compound  symmetry  system  theory  remark  result
reaction HF + Zr(OH)3(OZr(OH)3) → ZrF(OH)3 + Zr(OH)4 in aqueous solution  -  1 mol dm⁻³ in pure water, undissociated forms, no explicit solvent  LC-ωPBE-D3(BJ)/SMD//B3LYP-D4  checked against only a few measurements; the continuum hydrates HF too weakly  Gibbs free energy of reaction at 25 °C -54.2 kJ/mol
F at an interstitial site in amorphous InGaZnO4 formed by cooling at 3 K/ps  -  fluoride site at q = -1, F–In bond lengths 2.12 and 2.22 Å, Fermi level at the CBM, referenced to ½F2  DD-PBE0  a learned potential made the glass; not checked against measurements; one site in one model  E_f (q = -1) -3.54 eV
OH-terminated α-cristobalite SiO2(101) with 4.9 single Si-OH groups per nm²  -  loss peak (mostly the O-H stretch of weakly hydrogen-bonded OH bonded to Si) in the infrared difference spectrum (after less before, reacting groups only, field normal to the surface, 20 cm-1 line width) of the step O-H* + SiMe2(NMe2)2 → O-SiMe(NMe2)2* + CH4, cell area 1.6 nm²  r²SCAN+rVV10  not checked against measurements; the product may have lower forms  IR int. loss (normalized per cell, height-matched single line) 35 km/mol
SiMe3(OMe) adsorbed on Si(100)-(2×1), with one H on each dimer atom  -  coverage 0.85 × 10¹⁴ cm⁻², molecular state  r²SCAN+rVV10  not checked against measurements  binding energy to the surface (negative if bound) -0.34 eV
C2H4/α-Al2O3(0001) adsorption system, fluorinated surface with 15.3 bridging fluorine atoms/nm²  -  coverage 0.73 × 10¹⁴ cm⁻², molecular state  r²SCAN+rVV10  not checked against measurements  binding energy to the surface (negative if bound) -0.18 eV
baddeleyite-type hafnium oxide  -  cobalt dopant on a hafnium site, charge -1, spin 2, about C1 symmetry, nucleus: O with 1 Co at 1.93 Å and 2 Hf at 2.07 to 2.12 Å, 1.93 Å from the atom with the most spin  r²SCAN on HSE06 geometries  in a test radical the isotropic part was over 25% off the all-electron value  isotropic ¹⁷O hyperfine constant A_iso -20.7 MHz; electron–nuclear dipolar coupling constant T for ¹⁷O (A∥ = A_iso + 2T) 4.34 MHz
SiHSiH adsorbed on Ru(10-11)  -  -  rev-vdW-DF2  an adsorbate has partly split  d_min(Si–Ru), adsorbate Si to surface Ru 2.42 Å; Si–H bond length in the adsorbate 1.50 Å; Si-Si bond length of the adsorbed species 2.86 Å
tungsten disilicide (WSi2)  I4/mmm, no. 139  hydrogen interstitial defect  DFT (r2SCAN)  -  point-defect relaxation volume from a 225-site supercell calculation 3.0 Å3; separation between the defect atom and its nearest Si neighbour 1.80 Å; Bader charge of the H defect atom -0.64 e
BSG (Si30B8O72, B:Si = 4:15)  -  reaction B-O + HF → B-F + H-O of one molecule with one B-O bond, at one B–O–B linkage of 130°, 1.38 Å breaking bond selected for a low-energy final state, target B bonded to 3 O, leaving O to 2 B  PBE0-D3(BJ) on r²SCAN+rVV10 geometries  the glass is a bond-switching model  calculated zone-center band gap of the bare supercell before adding the molecule 8.28 eV; calculated Γ-point band gap of the supercell in the pre-reaction complex 8.26 eV; calculated E_LUMO − E_HOMO at Γ for the TS cell 8.40 eV; calculated product-state energy gap of the cell at the Gamma point 8.39 eV
beta-silicon nitride  -  diffusion of the As_N-V_N complex, path: the lowest for long-range travel along one line, charge +1  DFT (r2SCAN)  not checked against measurements  lowest principal value of the elastic dipole difference, saddle point minus orientation-averaged ground state (positive = expansive) -7.5 eV; intermediate principal component of the activation elastic dipole, saddle point minus orientation-averaged ground state (positive if it expands the crystal) 5.2 eV; largest eigenvalue of ΔPij = Pij(saddle) − ⟨Pij(ground state)⟩ averaged over orientations (positive for lattice expansion) 13.5 eV
amorphous In-Ga-Zn oxide (In:Ga:Zn = 2:1:2)  -  H atom (neighbours Zn at 1.79 Å (which has 3 O), In at 1.96 Å (4 O), In at 2.42 Å (5 O); nearest O at 2.84 and 2.85 Å) at an O vacancy holding two H (charge +1; as two H on metals; the missing O was bonded to 3 In and 1 Zn; nearest metals In at 2.0 Å, Zn at 2.1 Å, In at 2.3 Å, In at 2.5 Å and Zn at 3.6 Å)  DFT (r2SCAN)  a learned potential made the glass; the structure isn't a minimum in HSE06; this form is never the stable one in HSE06  ¹H Fermi contact hyperfine coupling 85.4 MHz; ¹H hyperfine interaction along the principal axis of weakest coupling 83.1 MHz; ¹H hyperfine interaction along the principal axis of second-strongest coupling 83.5 MHz; principal hyperfine parameter Aii of ¹H (largest in magnitude) 89.4 MHz
wurtzite Al0.75Sc0.25N with Zn on 12.5% of the cation sites and compensating vacancies on 4.17% of the N sites  -  unstressed, disorder represented by a single Al30Sc12Zn6N46 quasirandom cell  hybrid DFT (HSE06)  not checked against measurements  cell length a 3.262 Å; c-axis lattice constant 5.003 Å
bare Cu(111)  -  reaction SiMe2(NMe2)2 → SiMe2(NMe2)* + NMe2* (SiMe2(NMe2)2 = bis(dimethylamino)dimethylsilane), 0.88 nm² cell, gas at 10 Pa  transition-state theory on r²SCAN+rVV10  this method missed its lab check on sticking probabilities; a lower path may exist; crowded by its periodic images; the product can fall back, so it assumes a further step that takes 1 s; with estimated vibrations  lg(r_net / s⁻¹) per site, competing pathways excluded, T = 150 °C -7.7; lg(r_net / s⁻¹) per site, competing pathways excluded, T = 250 °C -9.1; lg(r_net / s⁻¹) per site, competing pathways excluded, T = 350 °C -10.1; lg(r_net / s⁻¹) per site, competing pathways excluded, T = 450 °C -10.7
molybdenum (Mo)  Im-3m, no. 229  [01-1]-oriented step edge, as found on vicinal surfaces inclined toward (111), on the (211) face, no reconstruction, monolayer-high  r²SCAN+rVV10 on rescaled PBEsol geometries  not checked against measurements; not converged with the slab's thickness or the k-mesh; not resolved from the numerical error  prefactor A of the repulsive energy per unit length A/w² between steps a distance w apart -506 meV Å
amorphous In-Ga-Zn oxide (In:Ga:Zn = 2:1:1)  -  O atom (bonded to 2 In and 2 Zn; 3.61 Å from the defect) at interstitial H (charge -1; as H on metal; nearest metals Zn at 1.7 Å, In at 1.9 Å, In at 2.6 Å, Zn at 2.7 Å and In at 3.0 Å)  DFT (r2SCAN)  such values missed their lab check; a learned potential made the glass; usually not the lowest form at this charge  ¹⁷O quadrupolar coupling constant C_Q 3.18 MHz; asymmetry parameter η of the electric field gradient tensor 0.64
the gas-phase dissociative electron attachment e⁻ + AlCl2(NHMe) → AlCl(NHMe)⁻ + Cl  -  -  r²SCAN-D4//ωB97X-D3(BJ)  not checked against measurements  0 K thermochemical threshold energy 3.48 eV
the gas-phase protolysis CuCl + CH3OH → Cu(CH3O) + HCl  -  -  CCSD(T)//ωB97X-D3(BJ)  the same calculation in ωB97M-V missed its lab check on transition metals' reaction enthalpies  ΔHr(T = 298 K) 125.5 kJ/mol
gaseous Cr(CO)4⁻  -  doublet, anion of: tetracarbonylchromium  ωB97M-V//ωB97X-D3(BJ)  -  electronic spin-state splitting E_quartet − E_doublet 0.25 eV
N on O's site in amorphous In-Ga oxide (In:Ga = 1:2)  -  at an O site originally bonded to Ga at 1.84 Å, In at 2.11 Å, In at 2.19 Å  DFT (r2SCAN)  a learned potential made the glass; not checked against measurements, and a related check on crystals missed; a single hole may be bound too weakly; one site in one model; includes a lasting rearrangement of the glass  correlation energy U including structural relaxation 0.08 eV
tetragonal (P42/nmc) Hf0.5Zr0.5O2 with Y on 12.5% of the cation sites, Ge on 6.25% of the cation sites and compensating vacancies on 3.12% of the O sites  -  stress-free, one quasi-random Hf13Zr13Y4Ge2O62 cell  hybrid DFT (HSE06)  not checked against measurements; the tetragonal cell is distorted, and is tetragonal only on average  ⟨ε∞⟩ 4.40
H adsorbed on clean Ir(100), coverage 27.2 nm⁻²  -  reaction H(g) → H(surface), 1.18 nm² surface cell  RPBE//r²SCAN+rVV10  r2SCAN+rVV10 missed its lab check  mean reaction energy between zero coverage and this coverage -2.59 eV
Cl + Bi system (two neutral atoms in free space)  -  lowest-energy electronic solution found, interaction potential in units of the bare nucleus–nucleus Coulomb energy  scalar-relativistic r²SCAN  not checked against measurements  interatomic screening function at 0.7 Å separation 0.0240; interatomic screening function at 0.8 Å separation 0.0168; interatomic screening function at 0.9 Å separation 0.0120
fluorinated monoclinic ZrO2(-111), with 18.0 F per nm²  -  ligand transfer F* + GaCl3 → Cl* + GaFCl2, which hands Cl to a top Zr atom (originally bonded to 5 F and 3 O), 1.33 nm² cell  HSE06-D3(BJ)//r²SCAN+rVV10  r2SCAN+rVV10 missed its lab check on barriers; a higher saddle may lie on the way; a lower path may exist; other bonds change too; the barrier may be largely the molecule's release from another site; the starting site has a lower form; the surface is metastable, as it has a lower form  Ea from the adsorbed state 0.78 eV; transition-state energy vs. reactants at infinite separation -0.36 eV; barrier for the reverse step, starting from the adsorbed products 0.32 eV; overall activation energy with desorption included, taken as the largest climb from any state to a later one 1.84 eV